Computed values

When AlGaAsSb (Pmc2₁) is calculated with GGA-PBEsol, the formation energy is -0.21 eV per atom.
We ran rMS-RPBEl on SeO₂ (C2/c) (remark: doubtful: it includes the strain energy of another functional's geometry) and found that its formation energy is -0.46 eV per atom. Experiment gives SeO2 (tetragonal, P42/mbc) a formation enthalpy of -225.4 kJ/mol (298.15 K).
We ran r2SCAN meta-GGA on 4H-ZnSe (relaxed from P63mc polymorph 2) and found that its formation energy is -0.85 eV per atom. Experimentally, ZnSe (F-43m) has a formation enthalpy of -163 kJ/mol (298 K).
When Ga₄Pd₂CaSrSi₂ (C2) is calculated with PET-OMAD-S (machine-learned potential), the formation energy is -0.59 eV per atom.